Calculated properties

With PBEsol+U, we obtain for the (001) surface of CuBiO3 (P2_1/c) (4.2-Å-thick slab) (remark: doubtful: it includes the strain energy of another functional's geometry) a surface energy of 0.50 J/m².
With DFT-HSE06, we obtain for the (11-20) surface of GaAl3N2P2 (P3m1) (5.2-Å-thick slab) a calculated smallest direct gap of 2.324 eV.
With DFT-PBEsol, we obtain for Zn(Ni) in LaZr2NiN4 (Cmcm) (substituted fraction x = 1/4) a substitution energy of 0.11 eV.
With DFT-HSE06, we obtain for the (010) surface of Pb5SSe2Te2 (Imm2) (9.3-Å-thick slab) an electron affinity of 3.56 eV.
With DFT-r2SCAN, we obtain for Ga4As3N (Pm-3m) a density of 6.363 g/cm³, a mean distance to the nearest neighbour of 2.566 Å, a mean distance from N to its 6 nearest neighbours of 2.566 Å and a mean distance from As to its 6 nearest neighbours of 2.566 Å.
Calculations on the (001) surface of RuCoAl (Cmcm) (6.4-Å-thick slab) with DFT (LDA) yield a net moment of 0.53 μB per atom.
With DFT-r2SCAN, we obtain for the (11-20) surface of KLi2LuSb2 (P-3m1) (9.2 Å film) a surface energy of 0.48 J/m².
With DFT-PBEsol, we obtain for Vac(Ca)⁰ in CaYPd4Ga2 (P-6m2) (calculated in a cell of 32 atoms) a density of states within about 0.4 eV of the Fermi level of 0.485 states/eV per atom.